Formula	Symmetry	System	Functional	Result
monoclinic Ga1 La3 Sb1	P21/m	121Sb Mössbauer spectrum	r2SCAN+rVV10	Sb Mössbauer shift δ (w.r.t. InSb) 1.27 mm/s; quadrupole coupling eQV_zz at the Sb site 1.29 mm/s; EFG tensor eigenvalue Vzz for Sb -2.94 ×10²¹ V/m²; Sb quadrupolar asymmetry parameter ηQ 0.93
tetragonal Nb1 Ni2 Ti1	P4/mmm	-	r2SCAN	hyperbolic bandwidth 0.00 eV; interband ε2 averaged over 800–2500 nm 41
tetragonal Cr1 Cu4 Se4	I-42m	-	r2SCAN	saturation magnetisation μ_0M_s 0.13 T; spin polarization at EF 98 %
Y2Pd2B2CN	P4mm	-	r2SCAN	CIELAB lightness 64; a* value 1; CIE b* -3; colour coordinate C* (CIELAB) 3